Computed values

Compound & Symmetry & System & Theory & Remark & Result \\
\hline
YAgTeS & R-3m & - & r2SCAN+rVV10 & - & one-dimensional r.m.s. amplitude of vibration of silver atoms at 298 K 0.147 Å; one-dimensional r.m.s. amplitude of vibration of yttrium atoms at 298 K 0.100 Å; one-dimensional r.m.s. amplitude of vibration of tellurium atoms at 298 K 0.107 Å; one-dimensional r.m.s. amplitude of vibration of sulfur atoms at 298 K 0.098 Å \\
LaInTe2 & Amm2 & - & HSE06 with spin–orbit coupling & - & intrinsic electron or hole concentration at room temperature 3.8e+15 cm^-3; intrinsic electron or hole concentration at 600 K 6.1e+17 cm^-3; intrinsic electron or hole concentration at 900 K 4.7e+18 cm^-3 \\
anhydrite (anhydrous calcium sulfate) & - & electron carriers & r2SCAN with spin–orbit coupling & - & thermoelectric power at 900 K and a carrier density of 1e+18 cm⁻³ -556 μV/K; thermoelectric power at 900 K and a carrier density of 1e+19 cm⁻³ -359 μV/K; thermoelectric power at 900 K and a carrier density of 1e+20 cm⁻³ -175 μV/K; thermoelectric power at 900 K and a carrier density of 1e+21 cm⁻³ -70 μV/K \\
cubic Bi1 Na3 O3 & I$\bar{4}$3m, #217 & - & r2SCAN & - & nearest-neighbour bond length d(Bi–O) 2.06 Å; nearest-neighbour bond length d(Na–O) 2.32 Å \\
triclinic Ag1 Ni2 O6 Te1 & P1, #1 & at 300 K & r2SCAN+U & - & frequency at 50% cumulative lattice thermal conductivity for 100 nm grains 73 cm-1; frequency at 90% cumulative lattice thermal conductivity for 100 nm grains 153 cm-1 \\
rhombohedral strontium hexafluorogermanate (SrGeF$_6$) & R$\bar{3}$, #148 & - & r2SCAN & - & E$_{hull}$ 23 meV atom⁻¹; crystal binding energy relative to isolated atoms 4.68 eV/atom; density ρ 3.80 g/cc \\
SnP2N4 & Cmm2 & at 300 K & r2SCAN & - & size of cubic forces relative to harmonic forces in per cent for classical thermal motion 11; percentage share of four-phonon interactions in the scattering of heat-conducting phonons 3; wave-like tunneling share of κ$_L$ in percent 3 \\
monoclinic magnesium tetraphosphide (MgP$_4$) & P2$_1$/c, #14 & holes in the valence band & HSE06 with spin–orbit coupling & - & thermoelectric power at 600 K and a carrier density of 1e+18 cm⁻³ 617 μV/K; thermoelectric power at 600 K and a carrier density of 1e+19 cm⁻³ 422 μV/K; thermoelectric power at 600 K and a carrier density of 1e+20 cm⁻³ 247 μV/K; thermoelectric power at 600 K and a carrier density of 1e+21 cm⁻³ 95 μV/K \\
monoclinic Cu1 Ga1 Mn1 Se3 & Cm, #8 & - & r2SCAN & - & phonon band centre 152 cm-1; Debye temp. (from avg. phonon frequency) 292 K; widest gap in the phonon density of states 0 cm-1; zero-point energy (ZPE) 28.3 meV atom⁻¹; specific isochoric heat capacity c$_v$ at T = 298 K 0.334 J/(g K) \\
Ba4ZrTi3O12 & I4mm & Ti 2p core level, reference: titanium, in space group 194 & r2SCAN & - & electron binding energy with the valence band edge E$_v$ taken as zero 455.49 eV; core-level ΔE$_b$ 1.69 eV; initial-state contribution to the core-level shift -0.05 eV; final-state part of the XPS binding energy shift 1.74 eV \\
rhombohedral Mg4 Se3 Te1 & R3m, #160 & at 300 K & r2SCAN+rVV10 & - & cutoff frequency for 50% of the phonon heat transport 50 cm-1; cutoff frequency for 90% of the phonon heat transport 95 cm-1 \\
tetragonal Ca1 Sb1 Sr1 & I4/mmm, #139 & electron carriers & r2SCAN with spin–orbit coupling & The undoped crystal's own electrons and holes change the coefficient by 10 μV/K or more up to 10¹⁸ per cm³ at 300 K, up to 10¹⁹ at 600 K and up to 10²⁰ at 900 K, and the second set's often at heavier doping and lower temperature too. Those values hang on the gap, and on giving electrons and holes the same relaxation time. r2SCAN usually makes a gap too narrow. HSE06 gives these bands a gap of 0.59 eV & thermoelectric power at 900 K and a carrier density of 1e+18 cm⁻³ -200 μV/K; thermoelectric power at 900 K and a carrier density of 1e+19 cm⁻³ -208 μV/K; thermoelectric power at 900 K and a carrier density of 1e+20 cm⁻³ -242 μV/K; thermoelectric power at 900 K and a carrier density of 1e+21 cm⁻³ -125 μV/K \\